First-principles data

Formula, Case, Theory, Remark, Result
non-crystalline In–Ga–Zn oxide with [In]:[Ga]:[Zn] = 2:1:3, "Ga atom (bonded to 4 O; 3.18 Å from the defect) at an O vacancy (charge 0; the missing O was bonded to 2 In, 1 Ga and 1 Zn; nearest metals In at 2.3 Å, In at 2.4 Å, Zn at 2.5 Å, Ga at 3.0 Å and Zn at 3.2 Å)", HSE06 on r2SCAN geometries, such values missed their lab check; a learned potential made the glass, C_Q(⁷¹Ga) 20.0 MHz
the gas-phase ion-pair formation e⁻ + GeMe2(tBu) → GeMe2⁻ + tBu⁺ + e⁻, -, CCSD(T)//ωB97X-D3(BJ), not checked against measurements, 0 K thermochemical limit for the reaction 8.07 eV
gas-phase dissociative ionization e⁻ + SnCl3(NMe2) → SnCl3 + NMe2⁺ (rearranged) + 2 e⁻, -, r2SCAN-D4//ωB97X-D3(BJ), not checked against measurements, 0 K thermochemical limit for the reaction 8.17 eV
amorphous In-Ga-Zn oxide (In:Ga:Zn = 1:1:4), "Zn atom (bonded to 4 O; 3.71 Å from the defect) at an O vacancy with one H 3.4 Å away (charge -1; as H on metal; the missing O was bonded to 1 Ga and 2 Zn; the metals nearest to the vacant site are Zn at 1.6 Å, Zn at 1.7 Å, Zn at 2.1 Å, Zn at 2.2 Å and Zn at 3.3 Å)", r2SCAN, "such values missed their lab check; a learned potential made the glass; it may ionize in a larger cell; metals trap two of the electrons, and in HSE06 such forms are almost never as stable as charge +1; includes a lasting rearrangement of the glass", C_Q (e²qQ/h) of ⁶⁷Zn -22.5 MHz; asymmetry parameter of the nuclear quadrupole interaction 0.82
"Ge_Sn-doped Zn2SnO4 (P4122) at 25% site fraction, 3.1×10²¹ Ge/cm³", "periodic array of neutral dopants, at the undoped r2SCAN lattice, site symmetry 2", r2SCAN, not checked against measurements, mean bond distance between the germanium atom and its first neighbours 1.945 Å; shortest bond length around Ge 1.892 Å; longest first-neighbour distance around the germanium atom 2.000 Å; Ge offset from the regular lattice position 0.03 Å; average nearest-neighbor distance of the replaced atom in the undoped crystal 2.076 Å
bare Ir(111), "ordered monolayer of the thiol C12H23F3S (R-SH → RS* + ½ H2, R = 12,12,12-trifluorododecyl), 3.14 molecules per nm², 1 per cell", rev-vdW-DF2, not checked against measurements, work function Φ of the uncoated substrate 5.79 eV
non-crystalline In–Ga–Zn oxide with [In]:[Ga]:[Zn] = 10:1:1, "H atom (of a hydroxyl; nearest O at 0.968 and 2.60 Å; its O has Zn at 2.05 Å (which has 5 O), In at 2.26 Å (6 O), In at 2.27 Å (6 O)) at interstitial H (charge +1; as a hydroxyl; nearest metals Zn at 2.5 Å, In at 2.7 Å, In at 2.8 Å, In at 2.8 Å and In at 3.4 Å)", HSE06 on r2SCAN geometries, "such values missed their lab check, which had only other elements; a learned potential made the glass", ²H quadrupolar coupling constant (C_Q) 0.299 MHz; asymmetry parameter of the nuclear quadrupole interaction 0.03
amorphous Ru48Si12N40, melt-quenched, LDA on PBEsol geometries, some light atoms bonded to each other; not fully relaxed; a learned potential made the glass, N(E_F) 0.57 states/(eV atom)